{"formula": "MnFe3P2 (manganese iron phosphide)", "sg": "Pm", "case": "(210) facet", "xc": "r2SCAN", "DFT-r2SCAN COOH adsorption energy [eV]": -1.74, "DFT-r2SCAN HCOO adsorption energy [eV]": -2.34, "E_ads(COOH) − E_ads(HCOO) (r2SCAN) [eV]": 0.604}
{"formula": "Y4Ga2O (yttrium gallium oxide)", "sg": "I4/mmm", "xc": "r2SCAN", "net magnetization [μ_B/atom]": 0.00}
{"formula": "Fe-Rh-Al compound FeRh5Al4", "sg": "P4/mmm", "xc": "r2SCAN, from the Fermi surface", "mean intraband plasma frequency [eV]": 3.97}
{"formula": "cubic perovskite PbZrO3", "xc": "HSE06", "formation enthalpy [eV per atom]": -2.48}
{"formula": "FeNbSe3", "sg": "P21/m", "xc": "r2SCAN+rVV10", "bulk elastic modulus [GPa]": 33}
{"formula": "LiCaAlN2 (lithium calcium aluminum nitride)", "sg": "P21/c", "xc": "r2SCAN", "bulk elastic modulus [GPa]": 118}
{"formula": "SrCu2O2", "sg": "I41/amd", "measured": "density 5.54 g/cm³ (single crystal, X-ray density, X-ray diffraction)", "xc": "r2SCAN", "D_calc [g/cm3]": 5.61, "ΔE vs. competing phases [meV per atom]": 28, "cohesive energy [eV per atom]": 4.57}
{"formula": "Sn6GeO8", "sg": "P63mc", "xc": "r2SCAN", "net magnetization [μ_B/atom]": 0.00}
{"formula": "Mn8Ni9Al18Sb (manganese nickel aluminum antimonide)", "sg": "C2/m", "xc": "r2SCAN", "bulk elastic modulus [GPa]": 116}
{"formula": "FeAl15Sb12As4", "sg": "R3m", "xc": "r2SCAN+rVV10", "largest atomic magnetic moment [Bohr magnetons]": 3.05, "magnetisation μ0M [T]": 0.04}
{"formula": "Zr-Ru compound ZrRu2", "sg": "P63/mmc", "xc": "r2SCAN", "bulk elastic modulus [GPa]": 233}
{"formula": "LuBiO4", "sg": "P2/c", "xc": "r2SCAN", "D_calc [g/cm3]": 9.82, "ΔE vs. competing phases [meV per atom]": -19, "cohesive energy [eV per atom]": 5.18}
{"formula": "Cd3UO6 (cadmium uranium oxide)", "sg": "P21/c", "case": "(11-1) facet", "xc": "r2SCAN", "surface energy [J/m2]": 0.94}
{"formula": "RhPd23Sb12Te12", "sg": "R3", "xc": "r2SCAN", "bulk elastic modulus [GPa]": 109}
{"formula": "Eu-Ag-Ga compound EuAg4Ga", "sg": "P-6m2", "xc": "r2SCAN", "D_calc [g/cm3]": 8.67, "ΔE vs. competing phases [meV per atom]": 40, "cohesive energy [eV per atom]": 2.96, "density of states at the Fermi level [per eV per atom]": 0.40}
{"formula": "YCuSb2 (yttrium copper antimonide)", "sg": "P4/nmm", "xc": "r2SCAN", "formation enthalpy [eV per atom]": -0.70}
{"formula": "Ti2V2C3 (titanium vanadium carbide)", "sg": "C2/m", "case": "(101) facet", "xc": "r2SCAN+rVV10", "surface energy [J/m2]": 2.59}
{"formula": "Mg2Pt6B (magnesium platinum boride)", "sg": "P4/mmm", "case": "N interstitial", "xc": "r2SCAN", "binding energy Eb of one inserted N atom [eV]": -1.68, "lattice volume expansion due to a single nitrogen interstitial [Å3]": 14.4, "difference in total cell magnetic moment (with minus without one interstitial N atom) [Bohr magnetons]": 0.00}
{"formula": "HfCoSi (hafnium cobalt silicide)", "sg": "Pnma", "xc": "r2SCAN", "G-modulus [GPa]": 106, "Young's modulus (Y) [GPa]": 266}
{"formula": "Hf-Cu-Al compound Hf2CuAl3", "sg": "R-3m", "xc": "r2SCAN", "current spin polarization P (majority minus minority) [%]": -11, "lowest plasma frequency ωp along any direction [eV]": 3.70, "max. eigenvalue of the ωp tensor [eV]": 3.85, "bulk resistivity times mean free path, ρ0λ [10⁻¹⁶ Ω m²]": 14.9, "ρ0λ along the optimal transport axis [10⁻¹⁶ Ω m²]": 14.1, "highest ρλ among the transport axes [10⁻¹⁶ Ω m²]": 15.3}
{"formula": "Mo-Ru compound MoRu3", "sg": "P-6m2", "case": "B interstitial", "xc": "r2SCAN", "binding energy Eb of one inserted B atom [eV]": -0.18, "lattice volume expansion due to a single boron interstitial [Å3]": 8.2, "difference in total cell magnetic moment (with minus without one interstitial B atom) [Bohr magnetons]": 0.00}
{"formula": "alpha-Ta2C", "sg": "P-3m1", "xc": "r2SCAN", "elongation of the equilibrium crystal habit": 1.01, "flatness of the crystal's equilibrium form": 1, "Wulff area ratio A_{hkl}/A_total for the dominant form [%]": 75, "Wulff-shape surface energy Σγ_hkl A_hkl/ΣA_hkl [J/m2]": 2.846, "E_form (5 nm NP) [eV per atom]": -0.363, "Wulff shape sphericity Ψ": 0.88}
{"formula": "8H-SiC", "sg": "P63mc", "case": "start: r²SCAN", "measured": "band gap 2.86 eV (8H, indirect, exciton gap)", "xc": "GW (G₀W₀@r2SCAN)", "calculated energy gap [eV]": 3.02}
{"formula": "NaCr3O8 (sodium chromium oxide)", "sg": "C2/m", "xc": "HSE06", "atomic volume [Å³ per atom]": 13.5}